{"formula": "Zr2Fe", "sg": "I4/mcm", "case": "(101) surface, 4.2 Å film", "xc": "DFT (PBEsol)", "surface energy γ [J m⁻²]": 1.9}